Simulation summary

* α-quartz SiO2(0001) with a surface F density of 9.7 nm⁻², etch step (*O)2SiF2 + HF(g) + H2O(g) → (*O)SiF3 + *OH + H2O(g) (HF breaking the Si-O back bond, with H2O as the proton's relay), supercell cross-section 1.44 nm²: transition-state theory on HSE06-D3(BJ)//r2SCAN+rVV10 (remark: r2SCAN+rVV10 missed its lab check on barriers; a barrierless path may exist; the saddle may be that of another motion) log10 of the rate constant of crossing the barrier in s⁻¹ (from the adsorbed state, 25 °C) -3.9, log10 of the rate constant of crossing the barrier in s⁻¹ (from the adsorbed state, 250 °C) 2.2, log10 of the rate constant of crossing the barrier in s⁻¹ (from the adsorbed state, 600 °C) 5.3